{"compound": "LiRh2NiC", "space_group": "P4/mmm", "system": "on the lattice of MgRh2NiC", "method": "DFT-LDA", "magnetic moment [μB per atom]": 0.00}
{"compound": "Ag1 Eu1 Ge2 Pt1", "space_group": "I-4m2, no. 119", "method": "HSE", "remark": "not the ground state", "magnetic moment [μB per atom]": 1.43}
{"compound": "Ni4 Pd1 Sr1", "space_group": "P-6m2, no. 187", "method": "HSE12s", "remark": "doubtful: the run may have ended in a false, metastable or unconverged electronic or spin state", "magnetic moment [μB per atom]": 0.66}
{"compound": "Co3 Y2 Zn1", "space_group": "R-3m, no. 166", "method": "PBEsol+SOC", "magnetic moment [μB per atom]": 0.24}